Calculations on a (110)-oriented surface of Pd13Te3 in Fd-3m, cubic with RPBE yield an O adsorption energy (RPBE) of 1.40 eV, a DFT-RPBE OOH adsorption energy of 3.96 eV and a RPBE adsorption energy of O relative to that of OOH of -2.56 eV.
With RPBE, we obtain for the (001) surface of Fe2CoSn3 in Cmmm an O adsorption energy (RPBE) of 0.004 eV.
With RPBE, we obtain for the (111) surface of Al in Fm-3m an O adsorption energy (RPBE) of -1.602 eV.
Calculations on the (110) surface of Fe4Co5 in I4/mmm (slab: large) with RPBE yield an O adsorption energy (RPBE) of -0.357 eV.